First-principles data

Formula  Symmetry  Case  lab value  Theory  Result
InGaSSe  P63mc  -  -  vdW-DF  softest optical mode frequency at q = 0 (negative if unstable) 14.86 cm-1
A-lanthanum(III) oxide  -  -  band gap = 5.4 eV  r²SCAN0  computed band gap 6.36 eV
monoclinic ordered CdSnS₁.₅Se₀.₅  Cm  lattice parameters set to Pb₂Sn₂S₃Se values  -  hybrid DFT (HSE06)  computed minimum direct band gap 1.488 eV
cubic MnFe₅  F4̄3m  at a pressure of 5 GPa  -  DFT (r2SCAN)  net magnetic moment μ 2.55 μB per atom